Formula & Symmetry & System & Functional & Result \\
\hline
RuCu2Ag & F-43m & - & TPSS & density of states within about 0.2 eV of the Fermi level 1.169 states/eV per atom; mean Fermi velocity 1.736 10⁵ m/s; spin polarisation near the Fermi level -70.44 %; largest spin moment on one atom 1.345 μB \\
rhombohedral Ti₂BTe & R3̄m & on the lattice of Hf2BTe & LDA & density of states within about 0.2 eV of the Fermi level 0.767 states/eV per atom; mean Fermi velocity 2.867 10⁵ m/s \\